Simulation summary

According to PBE0@PBE, Sr2MgTeO6 (C2/m, No. 12) has a calculated minimum direct band gap of 5.151 eV.
At the GFN1-xTB (tight binding) level, AlB3N4 (Pmm2, No. 25) (at 2 GPa) shows a V/N of 10 Å³ per atom.
At the PBE level, the vanadium molybdenum silicide VMoSi4 (Cmmm, No. 65) shows a mean density of states in a window of roughly ±0.2 eV centred on E_F of 0.349 states/eV per atom.
According to PBEsol, chalcopyrite zinc germanium arsenide (I-42d, No. 122) has a VRH shear modulus G of 39.95 GPa, a Hill-averaged Young's modulus of 100.3 GPa, a C11 of 104.7 GPa, a C12 of 50.21 GPa and a C13 of 50.40 GPa.
According to PBEsol, the chromium arsenide Cr2As (P4/nmm, No. 129) (remark: doubtful) has a net magnetization of 0.0 μB per atom.
According to PBE+D4, strontium nitride hydride (R-3m, No. 166) has a ΔH_f of -0.7 eV per atom.
According to PBE, the lithium silver aluminum silicide LiAgAl2Si2 (P-3m1, No. 164) has a mean density of states in a window of roughly ±0.2 eV centred on E_F of 0.165 states/eV per atom.
According to PET-OMAD-S (machine-learned potential), the barium lead titanium oxide BaPbTi2O6 (P4/mmm, No. 123) has a V/N of 12 Å³ per atom.